Calculated properties

[SevenNet-l3i5 (machine-learned potential)] BaPtZnAl2 (I4mm): modulus of rigidity (Hill average) = 21.24 GPa, Young's modulus E in the Hill approximation = 57.15 GPa, single-crystal elastic constant C11 = 90.12 GPa, single-crystal elastic constant C12 = 32.63 GPa, single-crystal elastic constant C13 = 54.01 GPa, single-crystal elastic constant C33 = 102.8 GPa